TaNbW$_3$ (space group I4mm) by SevenNet-l3i5 (machine-learned potential) → elastic constant C44 69.97 GPa, Poisson's ratio (Hill average) 0.384, longitudinal speed of sound in a polycrystal 4.644 km/s, transverse speed of sound in a polycrystal 2.016 km/s, elastic Debye temperature 264.7 K
B20 RuGe (space group P2$_1$3), ε$_{biax}$ = +1.5% in the (111) plane by r2SCAN → lowest optical phonon at the zone centre (negative if imaginary) 118.1 cm⁻¹, mean lattice thermal conductivity at 300 K 8.005 W/(m K), lattice thermal conductivity across the c axis at 300 K 7.933 W/(m K), lattice thermal conductivity along the c axis at 300 K 8.149 W/(m K), mean lattice thermal conductivity at 300 K with a single isotope of each element 8.273 W/(m K)
V$_3$Mn (space group Cmmm) by r2SCAN → density of states within about 0.2 eV of the Fermi level 0.920 states/eV per atom, mean Fermi velocity 3.862 10⁵ m/s
ordered GeS$_{0.5}$Te$_{0.5}$Se (space group Cm) by PET-MAD-S 1.6+D3(BJ) (machine-learned potential) → volume 30.3 Å³/atom
ZrTeH$_2$ (space group R3m) by MACE-MPA-0 (machine-learned potential) (remark: without LO-TO splitting) → highest zone-center phonon 1084 cm-1
CrAg$_5$ (space group Cmmm) by PET-OMat-S (machine-learned potential) → bulk modulus 79 GPa
AgBSnO$_4$ (space group I$\bar{4}$) by DSH → calculated smallest direct gap 4.450 eV
Cs2AgIrCl6 (space group Fm-3m) by MACE-MPA-0 (machine-learned potential) → bulk modulus 22 GPa